DFT results

compound; symmetry; system; functional; ground-state Bader charge of Zr [e]
cubic Y2O3; Ia-3; F on O's site next to Zr on Y's site, charge 0, on the Y site with 6 O at 2.25 to 2.33 Å, atom: Zr with 5 O at 2.07 to 2.41 Å, part of the defect; DFT-r2SCAN; 1.72